First-principles data

Compound; Case; Method; Clamped-ion piezoelectric constant e33 [C/m²]; Internal-strain part of the piezoelectric constant e33 [C/m²]; Clamped-ion elastic constant C33 [GPa]
wurtzite ZnS alloyed with Ca at 41.7% of the cation sites; stress-free, one quasi-random Zn28Ca20S48 cell, single domain; r2SCAN+rVV10; -0.39; 1.61; 132
polar orthorhombic Pca2_1 phase of ZrO2 with 12.5% of its cations replaced by Al clustered on neighbouring sites and 3.12% of its O sites vacant for charge compensation; stress-free, Zr28Al4O62 cell, single domain, axis 1 the long one and 3 along the polarization as counted from fluorite; r2SCAN+rVV10; 0.53; -3.20; 432
wurtzite BeO alloyed with Zn at 25% of the cation sites; stress-free, one quasi-random Be36Zn12O48 cell, single domain; r2SCAN+rVV10; -0.59; 1.21; 457
polar orthorhombic (Pca21) HfO2 with Sr on 3.12% of the cation sites and Mo on 3.12% of the cation sites; stress-free, one quasi-random Hf30SrMoO64 cell, single domain, axis 1 the long one and 3 along the polarization as counted from fluorite; r2SCAN+rVV10; 0.62; -2.16; 446